First-principles data

formula & space group & case & functional & remark & VBM depth below vacuum [eV] & expt. \\
\hline
tetragonal hafnia & - & (1 0 0) face, 5.4 Å thick film & PBE+rVV10L & - & 4.77 & - \\
ordered CdSe0.5Te0.5 & No. 31 & (1 0 0) face, 6.7 Å thick film & PBEsol+D3(BJ) & - & 5.64 & - \\
WSSe & P-3m1 & sheet, 1 layer & WC & doubtful & 5.09 & - \\
B1 zinc(II) oxide & - & (1 1 0) face, 9.0 Å thick film & DFT-HSE06 & - & 6.14 & ZnO (P63mc): ionisation energy = 7.47 eV \\
orthorhombic magnesium germanium nitride & - & (1 0 0) face, 11.0 Å thick film & PBE+D3 & - & 4.82 & - \\
La3YO6 & P3m1 & (11-20) surface, 7.7 Å film & r2SCAN+rVV10 & - & 4.26 & - \\
ordered W0.5Mo0.5S1.5Se0.5 & No. 8 & 2D sheet, 3L & PBE0@PBE & doubtful & 6.16 & - \\
tungsten diselenide (WSe2) & - & neutral Vac_Se in a sheet, supercell of 36 atoms & DFT-PBEsol & - & 5.17 & - \\
Hf3S5Se & - & 2D sheet & DFT-HSE06 & - & 6.81 & - \\
In3NPAs & P3m1 & (11-20) surface, 6.0 Å film & DFT-PBE & - & 4.72 & - \\
CuPt-ordered In0.5Ga0.5Sb & - & (11-20) face, 4.5 Å thick film & DFT-PBEsol & - & 4.84 & - \\
BaMgC2O6 & R-3m & (11-20) surface, 5.0 Å film & DFT-PBEsol & - & 6.54 & - \\